beta-Si3N4, Na(i), charge +1, no free-carrier scattering, 1e20 defects/cm³, averaged over directions; PBEsol (partly with r²SCAN force constants) + T-matrix and Boltzmann transport (remark: the same calculation in r2SCAN missed its lab check on dopants that give free carriers; the defect's scattering is probably a little low; this method makes the pure crystal's conductivity far too high; rough, as an atom is too loosely held to be harmonic); thermal resistivity increment ΔW (300 K) 2.0 m K/kW